With vdW-DF-C09, we obtain for WMo3Se2Te6 in P3m1 (remark: doubtful) an electron band mass of 0.86 m_0.
With GLLB-SC, we obtain for cubic caesium lead bromide (shear strain of +3% between the [110] and [001] directions) an electron band mass of 0.24 m_0.